1. H2* dissociation to 2 H* on tetragonal-phase WSi2(112) (Si-terminated, 8.0 Cl/nm² precoverage), 1.24 nm² cell: harmonic transition-state theory on r²SCAN+rVV10//rev-vdW-DF2 (remark: the same calculation in rev-vdW-DF2 missed its lab check on clean surfaces' barriers; the surface itself rearranges; the layer has a lower arrangement that the search missed; may include a further rebuilding of the surface; the saddle is mainly another motion than the bond's breaking) log10 k_fwd (s⁻¹) at 200 °C 3.5, log10 k_fwd (s⁻¹) at 300 °C 4.7, log10 k_fwd (s⁻¹) at 400 °C 5.5